crystal, system, method, remark, Φ_bare [eV]
clean Cu(111), "ordered monolayer of the carboxylic acid C19H38O2 (R-COOH → RCOO* + ½ H2, R = octadecyl), 4.55 molecules per nm², 1 per cell", optB88-vdW on rev-vdW-DF2 geometries, not checked against measurements; noisy by about 0.05 eV, 5.08
clean Mo(110), "ordered monolayer of the phosphonic acid C6H6F9O3P (R-PO(OH)2 → RPO3H* + ½ H2, R = 1H,1H,2H,2H-perfluorohexyl), 3.58 molecules per nm², 1 per cell", optB88-vdW on rev-vdW-DF2 geometries, not checked against measurements; noisy by about 0.05 eV, 4.85